First-principles data

* Co3Ti4Y2N3 (C2/c): r²SCAN intraband plasma frequency 1.60 eV, Fermi velocity vF (rms) 1.42 ×10⁵ m/s, ρλ 29.7 ×10⁻¹⁶ Ω m², lowest Drude plasma frequency 1.35 eV, highest plasma frequency ωp in any direction 1.82 eV, product of resistivity and electron mean free path along the most favourable axis 23.7 ×10⁻¹⁶ Ω m²
* Mo3WVTi (P2_1/m): r²SCAN intraband plasma frequency 5.35 eV, Fermi velocity vF (rms) 4.96 ×10⁵ m/s, ρλ 9.30 ×10⁻¹⁶ Ω m², lowest Drude plasma frequency 4.53 eV, highest plasma frequency ωp in any direction 6.05 eV, product of resistivity and electron mean free path along the most favourable axis 7.40 ×10⁻¹⁶ Ω m²
* Pt6Mg5Sc (Cmmm): r²SCAN intraband plasma frequency 5.89 eV, Fermi velocity vF (rms) 9.73 ×10⁵ m/s, ρλ 14.2 ×10⁻¹⁶ Ω m², lowest Drude plasma frequency 4.80 eV, highest plasma frequency ωp in any direction 7.28 eV, product of resistivity and electron mean free path along the most favourable axis 9.35 ×10⁻¹⁶ Ω m²
* AuRu6Nb5 (Immm): r²SCAN intraband plasma frequency 2.61 eV, Fermi velocity vF (rms) 2.16 ×10⁵ m/s, ρλ 18.0 ×10⁻¹⁶ Ω m², lowest Drude plasma frequency 2.37 eV, highest plasma frequency ωp in any direction 2.79 eV, product of resistivity and electron mean free path along the most favourable axis 16.1 ×10⁻¹⁶ Ω m²
* PdMo5Ta6 (Immm): r²SCAN intraband plasma frequency 4.38 eV, Fermi velocity vF (rms) 5.27 ×10⁵ m/s, ρλ 14.4 ×10⁻¹⁶ Ω m², lowest Drude plasma frequency 4.11 eV, highest plasma frequency ωp in any direction 4.84 eV, product of resistivity and electron mean free path along the most favourable axis 12.4 ×10⁻¹⁶ Ω m²
* LaNi4Ga8 (I4/mmm): r²SCAN intraband plasma frequency 4.25 eV, Fermi velocity vF (rms) 5.32 ×10⁵ m/s, ρλ 16.1 ×10⁻¹⁶ Ω m², lowest Drude plasma frequency 3.73 eV, highest plasma frequency ωp in any direction 4.49 eV, product of resistivity and electron mean free path along the most favourable axis 14.9 ×10⁻¹⁶ Ω m²
* Pd8SbTe2 (C2/m): r²SCAN intraband plasma frequency 4.05 eV, Fermi velocity vF (rms) 4.96 ×10⁵ m/s, ρλ 16.1 ×10⁻¹⁶ Ω m², lowest Drude plasma frequency 3.05 eV, highest plasma frequency ωp in any direction 4.51 eV, product of resistivity and electron mean free path along the most favourable axis 13.7 ×10⁻¹⁶ Ω m²
* Cu2CeLiP2 (P-3m1): r²SCAN intraband plasma frequency 1.19 eV, Fermi velocity vF (rms) 1.79 ×10⁵ m/s, ρλ 115 ×10⁻¹⁶ Ω m², lowest Drude plasma frequency 1.01 eV, highest plasma frequency ωp in any direction 1.48 eV, product of resistivity and electron mean free path along the most favourable axis 92.8 ×10⁻¹⁶ Ω m²
* PtRhSc2 (P4/mmm): r²SCAN intraband plasma frequency 5.97 eV, Fermi velocity vF (rms) 6.91 ×10⁵ m/s, ρλ 10.3 ×10⁻¹⁶ Ω m², lowest Drude plasma frequency 5.44 eV, highest plasma frequency ωp in any direction 6.91 eV, product of resistivity and electron mean free path along the most favourable axis 8.11 ×10⁻¹⁶ Ω m²
* AgIrCa3 (Fmmm): r²SCAN intraband plasma frequency 3.42 eV, Fermi velocity vF (rms) 5.15 ×10⁵ m/s, ρλ 23.0 ×10⁻¹⁶ Ω m², lowest Drude plasma frequency 2.95 eV, highest plasma frequency ωp in any direction 3.98 eV, product of resistivity and electron mean free path along the most favourable axis 17.2 ×10⁻¹⁶ Ω m²
* Ga2Pt3La2 (Cmcm): r²SCAN intraband plasma frequency 3.05 eV, Fermi velocity vF (rms) 4.23 ×10⁵ m/s, ρλ 24.6 ×10⁻¹⁶ Ω m², lowest Drude plasma frequency 2.39 eV, highest plasma frequency ωp in any direction 3.68 eV, product of resistivity and electron mean free path along the most favourable axis 17.9 ×10⁻¹⁶ Ω m²
* SnRuBaP (P4/nmm): r2SCAN+rVV10 intraband plasma frequency 5.07 eV, Fermi velocity vF (rms) 8.51 ×10⁵ m/s, ρλ 19.5 ×10⁻¹⁶ Ω m², lowest Drude plasma frequency 1.39 eV, highest plasma frequency ωp in any direction 6.13 eV, product of resistivity and electron mean free path along the most favourable axis 13.8 ×10⁻¹⁶ Ω m²
* SnBa2Ge2 (Cmmm): r²SCAN intraband plasma frequency 3.57 eV, Fermi velocity vF (rms) 6.77 ×10⁵ m/s, ρλ 27.4 ×10⁻¹⁶ Ω m², lowest Drude plasma frequency 3.10 eV, highest plasma frequency ωp in any direction 4.29 eV, product of resistivity and electron mean free path along the most favourable axis 18.9 ×10⁻¹⁶ Ω m²
* Au6Y2Ca (P6/mmm): r²SCAN intraband plasma frequency 4.84 eV, Fermi velocity vF (rms) 6.11 ×10⁵ m/s, ρλ 13.8 ×10⁻¹⁶ Ω m², lowest Drude plasma frequency 3.70 eV, highest plasma frequency ωp in any direction 5.31 eV, product of resistivity and electron mean free path along the most favourable axis 11.8 ×10⁻¹⁶ Ω m²
* AlZnScY (F-43m): r²SCAN intraband plasma frequency 3.42 eV, Fermi velocity vF (rms) 4.01 ×10⁵ m/s, ρλ 17.9 ×10⁻¹⁶ Ω m²
* Sn2Al2Sr (I4/mmm): r²SCAN intraband plasma frequency 6.40 eV, Fermi velocity vF (rms) 11.4 ×10⁵ m/s, ρλ 14.8 ×10⁻¹⁶ Ω m², lowest Drude plasma frequency 2.31 eV, highest plasma frequency ωp in any direction 7.66 eV, product of resistivity and electron mean free path along the most favourable axis 10.6 ×10⁻¹⁶ Ω m²
* BiAg2Cl6 (P4_2/mnm): r2SCAN+rVV10 intraband plasma frequency 1.33 eV, Fermi velocity vF (rms) 2.00 ×10⁵ m/s, ρλ 61.5 ×10⁻¹⁶ Ω m², lowest Drude plasma frequency 0.47 eV, highest plasma frequency ωp in any direction 1.59 eV, product of resistivity and electron mean free path along the most favourable axis 43.5 ×10⁻¹⁶ Ω m²
* FePa2Th (Cmcm): r²SCAN intraband plasma frequency 4.66 eV, Fermi velocity vF (rms) 4.02 ×10⁵ m/s, ρλ 9.89 ×10⁻¹⁶ Ω m², lowest Drude plasma frequency 3.61 eV, highest plasma frequency ωp in any direction 5.26 eV, product of resistivity and electron mean free path along the most favourable axis 7.44 ×10⁻¹⁶ Ω m²
* NiB (nickel monoboride) (Pnma): r²SCAN intraband plasma frequency 4.65 eV, Fermi velocity vF (rms) 4.25 ×10⁵ m/s, ρλ 10.1 ×10⁻¹⁶ Ω m², lowest Drude plasma frequency 4.14 eV, highest plasma frequency ωp in any direction 5.36 eV, product of resistivity and electron mean free path along the most favourable axis 7.42 ×10⁻¹⁶ Ω m²
* Au6AgV (P4/mmm): r²SCAN intraband plasma frequency 2.84 eV, Fermi velocity vF (rms) 2.85 ×10⁵ m/s, ρλ 18.8 ×10⁻¹⁶ Ω m², lowest Drude plasma frequency 2.11 eV, highest plasma frequency ωp in any direction 3.14 eV, product of resistivity and electron mean free path along the most favourable axis 15.2 ×10⁻¹⁶ Ω m²
* GaSrGe (Imm2): r²SCAN intraband plasma frequency 3.79 eV, Fermi velocity vF (rms) 6.13 ×10⁵ m/s, ρλ 22.3 ×10⁻¹⁶ Ω m², lowest Drude plasma frequency 2.60 eV, highest plasma frequency ωp in any direction 4.45 eV, product of resistivity and electron mean free path along the most favourable axis 16.4 ×10⁻¹⁶ Ω m²
* LuAg2 (I4/mmm): r²SCAN intraband plasma frequency 5.02 eV, Fermi velocity vF (rms) 7.76 ×10⁵ m/s, ρλ 16.4 ×10⁻¹⁶ Ω m², lowest Drude plasma frequency 4.81 eV, highest plasma frequency ωp in any direction 5.12 eV, product of resistivity and electron mean free path along the most favourable axis 16.0 ×10⁻¹⁶ Ω m²
* Ga2V3TiC2 (P3m1): r²SCAN intraband plasma frequency 2.95 eV, Fermi velocity vF (rms) 3.08 ×10⁵ m/s, ρλ 19.0 ×10⁻¹⁶ Ω m², lowest Drude plasma frequency 2.08 eV, highest plasma frequency ωp in any direction 3.29 eV, product of resistivity and electron mean free path along the most favourable axis 15.6 ×10⁻¹⁶ Ω m²
* AuMo4Nb5 (P4/mmm): r²SCAN intraband plasma frequency 4.72 eV, Fermi velocity vF (rms) 4.02 ×10⁵ m/s, ρλ 10.7 ×10⁻¹⁶ Ω m², lowest Drude plasma frequency 4.42 eV, highest plasma frequency ωp in any direction 4.85 eV, product of resistivity and electron mean free path along the most favourable axis 9.34 ×10⁻¹⁶ Ω m²
* PaCe2Li3S6 (C2/m): r²SCAN intraband plasma frequency 1.10 eV, Fermi velocity vF (rms) 1.40 ×10⁵ m/s, ρλ 67.5 ×10⁻¹⁶ Ω m², lowest Drude plasma frequency 0.92 eV, highest plasma frequency ωp in any direction 1.25 eV, product of resistivity and electron mean free path along the most favourable axis 55.1 ×10⁻¹⁶ Ω m²
* ReGd2B6 (Pbam): r²SCAN intraband plasma frequency 2.18 eV, Fermi velocity vF (rms) 2.92 ×10⁵ m/s, ρλ 33.5 ×10⁻¹⁶ Ω m², lowest Drude plasma frequency 1.45 eV, highest plasma frequency ωp in any direction 2.96 eV, product of resistivity and electron mean free path along the most favourable axis 19.1 ×10⁻¹⁶ Ω m²
* YSc2Al2 (Cmcm): r²SCAN intraband plasma frequency 2.76 eV, Fermi velocity vF (rms) 3.23 ×10⁵ m/s, ρλ 22.1 ×10⁻¹⁶ Ω m², lowest Drude plasma frequency 1.94 eV, highest plasma frequency ωp in any direction 3.38 eV, product of resistivity and electron mean free path along the most favourable axis 14.2 ×10⁻¹⁶ Ω m²
* AgCu4Er (F-43m): r²SCAN intraband plasma frequency 3.83 eV, Fermi velocity vF (rms) 3.74 ×10⁵ m/s, ρλ 14.6 ×10⁻¹⁶ Ω m²
* Be22Mo (Fd-3m): r²SCAN intraband plasma frequency 3.85 eV, Fermi velocity vF (rms) 5.80 ×10⁵ m/s, ρλ 19.8 ×10⁻¹⁶ Ω m²
* In2Ni9Sb (P4/mmm): r²SCAN intraband plasma frequency 2.10 eV, Fermi velocity vF (rms) 1.96 ×10⁵ m/s, ρλ 25.9 ×10⁻¹⁶ Ω m², lowest Drude plasma frequency 1.46 eV, highest plasma frequency ωp in any direction 2.35 eV, product of resistivity and electron mean free path along the most favourable axis 19.7 ×10⁻¹⁶ Ω m²
* SnV6Sb (Pm-3): r²SCAN intraband plasma frequency 2.95 eV, Fermi velocity vF (rms) 2.38 ×10⁵ m/s, ρλ 14.3 ×10⁻¹⁶ Ω m²
* RhCa2 (I4/mmm): r2SCAN+rVV10 intraband plasma frequency 4.92 eV, Fermi velocity vF (rms) 7.14 ×10⁵ m/s, ρλ 14.9 ×10⁻¹⁶ Ω m², lowest Drude plasma frequency 4.88 eV, highest plasma frequency ωp in any direction 4.94 eV, product of resistivity and electron mean free path along the most favourable axis 14.6 ×10⁻¹⁶ Ω m²